{"formula": "NiCoHf2Si4", "sg": "Pm, monoclinic", "case": "using the Ti2CoNiSi4 cell parameters", "xc": "r2SCAN meta-GGA", "mean NN distance [angstrom]": 2.378, "average distance from the Hf site to its 16 nearest neighbors [angstrom]": 2.904}
{"formula": "Cd3Hg2Se4Te", "sg": "Imm2, orthorhombic", "case": "using the Hg2Zn3Se4Te cell parameters", "xc": "r2SCAN meta-GGA", "mean NN distance [angstrom]": 2.567, "average distance from the Cd site to its 4 nearest neighbors [angstrom]": 2.570}
{"formula": "CdSn2O3", "sg": "Pmn2_1, orthorhombic", "case": "using the Sn2MgO3 cell parameters", "xc": "r²SCAN+D3(BJ)", "mean NN distance [angstrom]": 2.072, "average distance from the Cd site to its 3 nearest neighbors [angstrom]": 2.134}
{"formula": "MoIrAu", "sg": "P21/m", "case": "on the lattice of MoIrNi", "xc": "r2SCAN meta-GGA", "mean NN distance [angstrom]": 2.624, "average distance from the Au site to its 12 nearest neighbors [angstrom]": 2.671}
{"formula": "Mg6Te5Se", "sg": "C2/m", "case": "-3.6% uniaxial strain along [010], other dimensions held", "xc": "HSE06 hybrid DFT", "mean NN distance [angstrom]": 2.813, "minimum first-shell coordination distance d_min of Mg [angstrom]": 2.754, "maximum first-shell bond length around magnesium [angstrom]": 3.040}
{"formula": "GaInSSe", "case": "2D slab, strained +1.5% along both in-plane axes", "xc": "r2SCAN meta-GGA", "mean NN distance [angstrom]": 2.434, "thickness between the outermost atoms [angstrom]": 3.076, "minimum first-shell coordination distance d_min of Ga [angstrom]": 2.352, "maximum first-shell bond length around gallium [angstrom]": 2.635}
{"formula": "Co5W", "sg": "Cmmm, orthorhombic", "case": "under biaxial strain of +2.4% in the (001) plane, other dimensions fixed", "xc": "GGA-PBEsol", "mean NN distance [angstrom]": 2.483, "minimum first-shell coordination distance d_min of Co [angstrom]": 2.461, "maximum first-shell bond length around cobalt [angstrom]": 2.576}
{"formula": "Sr2MnO3", "sg": "C2/c", "case": "+2% biaxial strain in the (001) plane, other dimensions held", "xc": "r2SCAN meta-GGA", "remark": "not the ground state", "mean NN distance [angstrom]": 2.185, "minimum first-shell coordination distance d_min of Sr [angstrom]": 2.481, "maximum first-shell bond length around strontium [angstrom]": 2.800}
{"formula": "MnBiCu2Se4", "sg": "I-42m, tetragonal", "case": "using the Cu2InMnSe4 cell parameters", "xc": "GGA-PBEsol", "mean NN distance [angstrom]": 2.409, "average distance from the Bi site to its 4 nearest neighbors [angstrom]": 2.757}
{"formula": "MgGeN2", "sg": "R-3m, rhombohedral", "case": "using the MnGeN2 cell parameters", "xc": "r2SCAN meta-GGA", "mean NN distance [angstrom]": 1.790, "average distance from the Mg site to its 6 nearest neighbors [angstrom]": 2.081}
{"formula": "Sn2CoMn", "sg": "P6/mmm, hexagonal", "case": "two-up, one-down spin sequence", "xc": "GGA-PBEsol", "mean NN distance [angstrom]": 2.599}
{"formula": "AuAsS", "sg": "Pca2_1, orthorhombic", "case": "under biaxial strain of +3% in the (001) plane, other dimensions fixed", "xc": "HSE06+D3", "mean NN distance [angstrom]": 2.315, "minimum first-shell coordination distance d_min of As [angstrom]": 2.263, "maximum first-shell bond length around arsenic [angstrom]": 2.489}